Computed values

Q: What does the free ion's multiplets give for Cs2LaNdSe4 (P2/m, #10)?
A: The μ_eff (free f ion, 300 K) is 3.7 μ_B.